DFT results

Compound & Space group & Functional & Bulk elastic modulus [GPa] \\
\hline
monoclinic Mn$_{2}$Pd$_{3}$Sn & C2/m, #12 & r²SCAN & 138 \\